Simulation summary

ligand redistribution Zn(C2H5)2(g) + AlH3(g) → ZnH(C2H5)(g) + AlH2(C2H5)(g) by CCSD(T)//ωB97X-D3(BJ) (remark: not checked against measurements) -> reaction enthalpy ΔH_r (298 K) -8.7 kJ/mol
gaseous BCl2Br, name: bromodichloroborane by ωB97X-D3(BJ) -> Hirshfeld charge on B 0.14 e, Hirshfeld atomic charge of each Cl -0.05 e, Hirshfeld charge on Br -0.04 e
dried amorphous SiO2, with strained, exposed Si and 1.4 free OH per nm², reaction GeCl4 → GeCl3* + Cl*, 1.45 nm² cell by optB88-vdW//r2SCAN+rVV10 (remark: not checked against measurements; one patch of a glass that a learned potential made; the slab has a lower form) -> energy of the adsorbed products relative to the separated reactants -1.02 eV
a-InGaO (In:Ga = 1:5), Ga atom (with a share of the trapped electrons; neighbours O at 1.92, 1.93, 2.00 and 2.15 Å; nearest metal Ga at 2.44 Å; 1.85 Å from the defect) at an O vacancy (charge 0; the missing O was bonded to 3 Ga; nearest metals Ga at 1.5 Å, Ga at 1.8 Å, Ga at 2.1 Å, Ga at 3.2 Å and Ga at 3.5 Å) by r2SCAN ΔSCF (remark: not checked against measurements; a learned potential made the glass) -> Ga 2p core-level binding energy shift relative to the Ga average in the defect-free film -0.60 eV
F at a subsurface interstitial site of Ru(0001), F coverage of 1.7 atoms/nm², most favorable site 2.15 to 4.3 Å beneath the surface by rev-vdW-DF2 -> lowest of three vibrational eigenfrequencies with only the F atom free to move 451 cm^-1, second lowest of the three F normal-mode frequencies in a rigid host 452 cm^-1, frequency ν of the stiffest of the three localized F modes with the host held fixed 556 cm^-1
P21/c ZrO2, coherent with the (111) plane of the polar phase at +1% biaxial strain, in its own most stable orientation by r2SCAN+rVV10 (remark: not checked against measurements) -> direction-averaged clamped-strain static permittivity 21.3, static ε^S_33 in the film frame, long axis at ~55° and twofold axis at ~55° to the film normal, normal within the obtuse monoclinic angle 22.5, ε_∞ (mean) 5.07, smallest principal static relative permittivity, strain-clamped 18.9, intermediate principal static κ at fixed strain 21.8, ε_max^S (static, largest principal value) 23.2
zinc blende GaAs (space group F-43m), Bi replacing Ga, under the most favourable growth conditions for the dopant, Δμ_Bi = 0 eV and Δμ_Ga = -0.85 eV relative to the elemental phases by r2SCAN with HSE06 band edges (remark: not checked against measurements) -> formation energy in the +2 charge state with the Fermi level at the valence band maximum 0.81 eV, formation energy in the +1 charge state with the Fermi level at the valence band maximum 1.04 eV, formation energy in the 0 charge state with the Fermi level at the valence band maximum 1.81 eV, formation energy in the -1 charge state with the Fermi level at the valence band maximum 3.74 eV, defect formation energy at mid-gap 1.72 eV
Al(CH3CH(CH2)CH3)Br2* on Al-terminated Al3Ti(110) by rev-vdW-DF2 -> ZPE change on adsorption -0.02 eV, q_ads (Bader) -1.09 e, work function change upon adsorption at one adsorbate per 1.4 nm² 0.27 eV, highest unscaled harmonic adsorbate frequency ω_max 2988 cm^-1
CaTiO3 (perovskite, 8 f.u. cell, 6 Hf in place of Ti), one special quasirandom structure, stress-free by DFT-PBEsol (remark: not checked against measurements) -> excess energy over a mechanical mixture of 0.25 perovskite CaTiO3 and 0.75 perovskite CaHfO3 49.5 meV per formula unit
zinc blende Ge0.5Si0.5, Se replacing Ge, ordered cell, defect charge +2, defect density 1e20 cm⁻³, scattering by free carriers not included by HSE06 (partly with r2SCAN force constants) + T-matrix and Boltzmann transport (remark: the same calculation in r2SCAN missed its lab check on dopants that give free carriers; from a small supercell, whose images affect the defect strongly; the real, disordered material conducts heat much less well) -> mean rate of pure mass-difference scattering of phonons by defects at 0.5 THz 7.2e-05 ns⁻¹, mean rate of pure mass-difference scattering of phonons by defects at 1 THz 0.0013 ns⁻¹, mean rate of pure mass-difference scattering of phonons by defects at 1.5 THz 0.0077 ns⁻¹, mean rate of pure mass-difference scattering of phonons by defects at 2 THz 0.035 ns⁻¹, mean rate of pure mass-difference scattering of phonons by defects at 3 THz 0.58 ns⁻¹, mean rate of pure mass-difference scattering of phonons by defects at 4 THz 0.71 ns⁻¹
monoclinic HfO2 (space group P21/c), Be replacing Hf, q = -2 by DFT-r2SCAN (remark: such values missed their lab check) -> defect-induced change in the 1s binding energy of one oxygen atom 3.4 Å from the center of the defect (initial-state model, relative to the perfect crystal) -0.31 eV, defect-induced change in the 1s binding energy of one oxygen atom 4.7 Å from the center of the defect (initial-state model, relative to the perfect crystal) -0.56 eV
clean Cu(111), Br atom (in Br2Ge; bonded to Ge, and to 3 Cu of the surface; one of 2 alike) of reacted GeBr4 (split into Br2Ge (on Cu) and 2 × Br (on Cu)), surface concentration Γ = 1.14 nm⁻² by RPBE ΔSCF on r2SCAN+rVV10 geometries (remark: its lab check passed, but had no case like this; other products may be lower) -> E_B(Br 3d5/2) (E_F = 0, calibrated to one experimental line) 68.99 eV
gaseous SiF2⁻, doublet, anion of: silicon difluoride by ωB97X-D3(BJ) -> harmonic wave number ν̃ of vibration 1 of 3 in order of increasing energy 304 cm^-1, harmonic wave number ν̃ of vibration 2 of 3 in order of increasing energy 680 cm^-1, harmonic wave number ν̃ of vibration 3 of 3 in order of increasing energy 685 cm^-1
β-Si3N4(0001) with 6.0 NH2 and 6.0 NH per nm², band of the antisymmetric Si-N stretch of NH bonded to two Si (mixed with the bend of NH bonded to two Si; one mode per cell) at the reacting site after the step N-H* + MoCl5 → N-MoCl4* + HCl, 1.5 nm² cell by r2SCAN+rVV10 (remark: not checked against measurements; the product may have lower forms; less sure, as it couples to atoms that were held) -> out-of-plane IR intensity per cell 0.6 km/mol
third transition state in the aqueous cleavage of the Si-F bond of SiH3-F by water, 3 further explicit waters, in pure water, associative path; at this point: Si-F breaks and 2 H transfers by B3LYP-D4/C-PCM -> interatomic distance r(Si-F) for the bond to the departing group 1.916 Å, absolute value of the imaginary frequency 554 cm^-1
gaseous AlCl2(Me-amd), name: dichloro(N,N'-dimethylacetamidinato)aluminium by PBE0-D3(BJ)//ωB97X-D3(BJ) (remark: not checked against measurements; the ion is at best metastable; a dipole-bound anion wouldn't show in this basis) -> adiabatic electron affinity (EA_a) -0.03 eV
SiF on Ir(211), periodic surface cell of 1.09 square nanometres by rev-vdW-DF2 (remark: at best metastable in rev-vdW-DF2; a forced packing, past saturation) -> work function Φ at 12.8 nm⁻² 5.95 eV
(100) surface of silicon, initially bare with p(2×2) buckled dimers, after addition of 10.2 chlorine atoms per square nanometer, one impact of a neutral 25 eV Ar atom, incident along the normal, on a line that passes 1.55 Å from Cl 0.7 Å below the top and 1.81 Å from Cl 1.9 Å below the top, slab at 0 K by RPBE on r2SCAN geometries (remark: not checked against measurements; one trajectory, not a mean) -> net energy change of the relaxed slab plus any departed species at rest, relative to the pristine slab and the free projectile 2.31 eV
gas-phase dissociation NEt → C2H5 + N, parent molecule: ethylnitrene by ωB97M-V//ωB97X-D3(BJ) (remark: not checked against measurements) -> 0 K bond dissociation energy 3.19 eV
the gas-phase dissociation PCl2(NCO)⁻ → PCl2⁻ + NCO by ωB97M-V//ωB97X-D3(BJ) (remark: not checked against measurements) -> dissociation energy at 0 K 3.35 eV
amorphous In-Ga oxide (In:Ga = 1:1), Ga atom (with a share of the trapped electrons; neighbours O at 1.88, 1.91 and 1.95 Å; nearest metal Ga at 2.56 Å; 1.7 Å from the defect) at an O vacancy (charge 0; the missing O was bonded to 1 In and 2 Ga; nearest metals Ga at 1.7 Å, Ga at 1.7 Å, In at 2.5 Å, In at 2.9 Å and Ga at 3.2 Å) by HSE06 ΔSCF on r2SCAN geometries (remark: not checked against measurements; a learned potential made the glass) -> Ga 2p core-level binding energy shift relative to the Ga average in the defect-free film -0.60 eV
bcc W, F interstitial, at the energy minimum of the migration path by RPBE (remark: the same calculation in PBEsol missed its lab check) -> lowest eigenvalue of the elastic dipole tensor (positive for lattice expansion) 21.2 eV, second-largest principal component of the elastic dipole tensor (positive if the defect expands the lattice) 21.2 eV, largest principal value of the elastic dipole tensor (positive for lattice expansion) 22.9 eV
gas-phase dissociative electron attachment e⁻ + MoO2(OiPr) → MoO2⁻ + OiPr by PBE0-D3(BJ)//ωB97X-D3(BJ) (remark: not checked against measurements) -> thermochemical reaction threshold ΔE(0 K) 2.38 eV
Ca3Ir4Si4 (space group I-43m), structure optimized with r2SCAN by r2SCAN with spin–orbit coupling + Boltzmann transport with a constant relaxation time (remark: the same calculation in r2SCAN missed its lab check on Hall coefficients for a constant mean free path) -> ordinary low-field Hall coefficient R_H at 295 K (negative for electrons) -17.3 ×10⁻¹⁰ m³/C